Computed values

The (010) face of La3RuSn (space group P21/m) (10.9-Å-thick slab) was studied in vdW-DF-C09 (remark: doubtful: it includes the strain energy of another functional's geometry), where its specific surface energy equals 1.37 J/m2.
The (100) face of KFeAgF6 (space group C2) (5.9-Å-thick slab) was studied in DFT-HSE06, where its max. atomic spin moment ms equals 4.102 μB.
Within r²SCAN+rVV10, Ge_Al (site 2 of 3) in SrGa2Al6 (space group P4/mmm) (site fraction 1/24) (remark: doubtful) is found to have an energy of substitution of 0.54 eV.
Within optB88-vdW, neutral v_Zn (site 2 of 8) in ordered ZnSe0.5Te0.5 (space group R3m) (48-atom host supercell) is found to have a calculated max. energy gap near EF of 0.506 eV and a calculated energy gap between occupied and unoccupied states of 0.000 eV. In experiments on undoped ZnSe0.5Te0.5 (alloy, F-43m), the band gap is 2.3 eV.
The (10-10) surface of ScIrSn (space group P-62m) (13.0 Å film) was studied in DFT-r2SCAN, where its density of states N(E) averaged over approximately EF ± 0.2 eV equals 0.583 states/eV per atom.
La6IrP2Se3 (space group P-1) was studied in DFT-r2SCAN, where its density of states N(E) averaged over approximately EF ± 0.4 eV equals 0.535 states/eV per atom.
Within DFT-r2SCAN, the (11-20) face of SrLaTeSe (space group R3m) (11.0-Å-thick slab) is found to have an E_vac − EF of 2.27 eV.
Within DFT-HSE06, orthorhombic LaTiO3 (space group Pnma) (remark: doubtful: the cell isn't fully relaxed) is found to have a density of states N(E) averaged over approximately EF ± 0.4 eV of 0.308 states/eV per atom.
Within HSEsol, Cr_Co in CaF2-type CoSi2 (site fraction 1/8) is found to have a density of states N(E) averaged over approximately EF ± 0.4 eV of 0.223 states/eV per atom.
Within BLYP, CuAlF6 (space group R-3) is found to have a max. atomic spin moment ms of 1.022 μB.
Within DFT-HSE06, W_Cr in KLiCrO4 (space group I-4) (site fraction 1/4) is found to have a calculated max. energy gap near EF of 4.665 eV and a calculated energy gap between occupied and unoccupied states of 4.665 eV.
Sc4RhGa3 (space group P4/mmm) was studied in r²SCAN+SOC, where its density of states N(E) averaged over approximately EF ± 0.2 eV equals 0.471 states/eV per atom.
Within DFT-HSE06, the (11-20) face of ordered Sn0.25Ge0.75Se0.75Te0.25 (space group R3m) (10.1-Å-thick slab) is found to have a specific surface energy of 0.25 J/m2.
Within PET-OMat-S (machine-learned potential), neutral v_Ca (site 5 of 5) in Ca5MnP4 (space group Cm) (30-site supercell, all Δμ = 0 relative to the elemental phases) (remark: not the ground state) is found to have a formation energy E_f of 2.69 eV.
Within DFT-PBEsol, CoCr2Se4 (space group C2/m) is found to have a lattice constant a of 12.34 Å, a unit cell dimension b of 3.597 Å, a c lattice constant of 6.193 Å, a density of 6.606 g/cm^3, an average nearest-neighbour interatomic distance of 2.438 Å and a ∠(a, c) of the conventional cell of 118.8 degrees.
Within MACE-MPA-0 (machine-learned potential), SmNi4Sn2 (space group I4/mcm) is found to have a modulus of rigidity (Hill average) of 29.59 GPa, a Young's modulus (Voigt–Reuss–Hill average) of 81.79 GPa, a C11 of 158.8 GPa, a C12 of 91.02 GPa, a C13 of 85.09 GPa and a C33 of 206.4 GPa.
The (11-20) face of Nb4InB2P (space group P-6m2) (4.9-Å-thick slab) was studied in SG4, where its density of states N(E) averaged over approximately EF ± 0.2 eV equals 0.606 states/eV per atom.
Within DFT-PBEsol, the (11-20) face of LaPtAs (space group P-6m2) (4.3-Å-thick slab) is found to have an E_vac − EF of 3.66 eV.
Pb_Bi in MgIn8Bi6 (space group R-3) (site fraction 1/12) was studied in DFT-PBEsol, where its energy of substitution equals 0.17 eV.
Within MS-B86bl, FrPbCO3F (space group P-6m2) is found to have a calculated energy gap of 3.70 eV.
The (10-10) face of MoIr3 (space group P63/mmc) (4.7-Å-thick slab) was studied in DFT-r2SCAN, where its E_vac − EF equals 4.94 eV.
A (10-10) film of Sr2Ag6Sn (about 10 Å thick (on the ordered crystal's own axes), with Au for the outermost Ag) was studied in DFT-PBEsol, where its E_vac − EF equals 3.08 eV.
ScNi2AsO6 (space group R3) was studied in DFT-r2SCAN, where its max. atomic spin moment ms equals 1.633 μB.
Neutral v_Zn (next to 1 Se and 3 Te) in HgZn2Se2Te (space group P3m1) (24-site supercell, all Δμ = 0 relative to the elemental phases) was studied in r²SCAN+D3(BJ)+SOC (remark: doubtful: it includes the strain energy of another functional's geometry), where its formation energy E_f equals 2.49 eV.